DFT results

According to r2SCAN+rVV10 shifted to the HSE06 gap, C₄H₁₆CoN₁₁O₃ (C2/c, no. 15) has a refractive index extrapolated to infinite wavelength of 1.78, an electronic contribution to the dielectric constant of 3.16, a real refractive index (589 nm) of 1.82, a Δn (long-wavelength limit) of 0.258, a birefringence value (Δn) at λ = 589 nm of 0.299 and an Abbe's number of 25.
At the r²SCAN level, LaRh2Si (Cmcm) shows an average QTAIM atomic volume of La of 20.5 Å3, an average QTAIM atomic volume of Rh of 21.1 Å3 and an average QTAIM atomic volume of Si of 12.6 Å3.
According to r2SCAN+U, iron(II) metasilicate (Pbca, no. 61) has an AFM ordering temperature (TN) of 23 K, a TMF of 50 K, a paramagnetic Curie–Weiss temperature of 34 K, a total magnon bandwidth W_mag of 12 meV, a maximum magnon velocity of 0.67 km s⁻¹ and a lowest magnon velocity of 0.45 km s⁻¹. Experimentally, it has a Néel temperature of 40 K (ferrosilite) and a Curie-Weiss temperature of 30 K (orthoferrosilite, orthorhombic pyroxene).
At the r2SCAN+rVV10 level, Na₃Dy₂YTe₆ (C2/m, no. 12) shows a volume of 31 A^3/atom.
According to r²SCAN, LaPd₂Si₂ (P4/nmm, no. 129) has an electronic DOS at the Fermi energy of 0.50 per eV per atom.
According to r²SCAN, Sr₂N₂S (C2/c, no. 15) has a pressure coefficient of the band gap dE_g/dP of -4.0 meV/GPa, a theoretical V(dE_g/dV) of 0.22 eV, a theoretical derivative of the smallest direct gap with respect to ln V of 0.26 eV, a logarithmic derivative of the magnetic moment with respect to volume of 0.33 and a bulk modulus −V(∂P/∂V) of 54.6 GPa.
At the r²SCAN level, Sc6Ge2AsS3 (C2/m) shows an average QTAIM atomic volume of Sc of 11.1 Å3, an average QTAIM atomic volume of Ge of 29.2 Å3, an average QTAIM atomic volume of As of 28.9 Å3 and an average QTAIM atomic volume of S of 26.3 Å3.
According to r²SCAN, Ag₂RuF₆ (C2/m, no. 12) has a zz component of the Ag electric-field-gradient tensor in its principal axis system of -4.29 ×10²¹ V/m², a quadrupole asymmetry parameter for silver of 0.98, a zz component of the Ru electric-field-gradient tensor in its principal axis system of 20.8 ×10²¹ V/m², a quadrupole asymmetry parameter for ruthenium of 0.07, an abs(CQ) for Ru of 232 MHz and a highest Ru NQR frequency of 69.4 MHz.